Calculated properties

H2* → 2 H* on CH2CHCHCH2-precovered Ru(0001) (2.0 CH2CHCHCH2/nm²), in-plane cell area 1.02 nm² by optB88-vdW//rev-vdW-DF2 (remark: not checked against measurements; an adsorbed state may be short-lived) -> reaction energy (each species adsorbed separately) -0.67 eV